First-principles data

| Compound | Space group | Case | Method | Remark | Result |
|---|---|---|---|---|---|
| monoclinic HfO₂ | - | Hᵢ–Hᵢ center, net magnetization 0 μB (q = +2), 1 μB (q = +1) | HISS | one charge is never the lowest (negative U); the pair isn't bound at some charges; such values missed their lab check | vertical photoionization energy (electron release from charge +1) 1.61 eV |
| beta-Si₃N₄ | P6₃/m, #176 | Zr_Si, net magnetization 1 μB (q = -1), 0 μB (q = -2) | HISS | such values missed their lab check | vertical photoionization energy (electron release from charge -2) 2.48 eV; vertical emission energy if radiative (hole capture at charge -2) 4.15 eV |
| low quartz (SiO₂) | - | Au_Si, net magnetization 0 μB (q = -1), 1 μB (q = -2) | HISS | a lower electronic state was found; such values missed their lab check | vertical photoionization energy (electron release from charge -2) 4.51 eV; vertical emission energy if radiative (hole capture at charge -2) 4.46 eV |
| β-Ga₂O₃ | - | Cr_Ga, 6-fold O-coordinated Ga site, mean distance 2.00 Å, total magnetic moment 1 μB for q = +2 and 2 μB for q = +1, metastable configuration for q = +2 | DD-r²SCAN | may be a broken-symmetry spin state; the host also self-traps holes; such values missed their lab check | vertical photoionization energy (hole release from charge +2) 2.33 eV |